Computed values

amorphous indium gallium oxide with an atomic In:Ga ratio of 1:5, Ga atom (bonded to 4 O; 3.30 Å from the defect) at interstitial H (charge -1; as H on metal; nearest metals Ga at 1.6 Å, Ga at 2.3 Å, Ga at 2.4 Å, Ga at 2.9 Å and In at 3.2 Å) by r²SCAN (remark: not checked against measurements; a learned potential made the glass; usually not the lowest form at this charge; without the cell's charged background, about 0.2 eV higher per unit of positive charge; with the core hole its sign may differ) -> initial-state Ga 1s core-level shift (CLS) from the mean Ga binding energy in the defect-free film -0.09 eV, initial-state ΔBE(Ga 1s) vs. the same atom without the defect 0.01 eV